DFT results

formula  symmetry  case  functional  remark  oxygen-17 quadrupole coupling constant (QCC) [MHz]  spin density integrated over the atom's Voronoi cell [electrons]
rutile tin dioxide  P42/mnm  Sn-site Ir, charge +2, spin 1/2, about D2h symmetry, nucleus: O with 1 Ir at 1.87 Å and 2 Sn at 2.24 Å, 1.87 Å from the atom with the most spin, mean of 2 alike  r2SCAN on HSE06 geometries  -  -3.24  0.011
monoclinic HfO2  P21/c  Se on O's site, charge +3, spin 1/2, on the O site with 3 Hf at a mean 2.08 Å, about C1 symmetry, nucleus: O with 1 Se at 1.98 Å and 3 Hf at 2.13 to 2.24 Å, 1.98 Å from the atom with the most spin  r2SCAN on HSE06 geometries  this charge is never the stable one  -5.37  0.091